First-principles data

LDA predicts that Ni9FeSn2 [Immm] has a density of states N(E) averaged over approximately EF ± 0.4 eV of 1.083 states/eV per atom, a spin polarisation of the electronic states near the Fermi level of -26.19 % and a largest single-site spin moment (m_max) of 2.946 μ_B.